DFT results

1. cobalt on the Ru sublattice at the Σ3 (112)[11̄0] symmetric tilt grain boundary in RuAl with the CsCl structure, solute coverage of 1.15 nm⁻²: DFT-PBEsol (remark: not checked against measurements) ΔE_seg, most stable site, referenced to the like site in bulk RuAl (negative for binding) 0.01 eV